ilmenite-type LiAsO3 / r2SCAN / bulk modulus 105 GPa
Li3BiO4 (lithium bismuth oxide) (space group P2/c, monoclinic) / r2SCAN / bulk modulus 85 GPa